According to r²SCAN+rVV10, the reaction W-O + NH3 → W-NH2 + H-O of one molecule with one W-O bond in amorphous WO3 (at one 1.94 Å bond picked for a low transition state, with the attacked W bonded to 5 O, and the leaving O to 2 W at an angle of 105° to the bond, at the transition state) (remark: a learned potential made the glass; other bonds change too; its cells are open ones, with large voids) has a Bader charge on the attacked W atom of 2.97 e, an atoms-in-molecules (AIM) net charge of the leaving oxygen of -1.06 e, an AIM charge on the nitrogen atom from the reactant molecule of -1.34 e and a Bader charge of the transferred hydrogen of 0.60 e.